{"formula": "MoNb5CN5", "sg": "P3m1", "case": "at 8 gigapascals", "xc": "r2SCAN", "density of electronic states g(E) within roughly 0.4 eV on either side of the Fermi level [states/eV per atom]": 0.469}
{"formula": "Hf5GaSn3", "sg": "P63/mcm", "xc": "PBEsol", "density of electronic states g(E) within roughly 0.4 eV on either side of the Fermi level [states/eV per atom]": 0.553}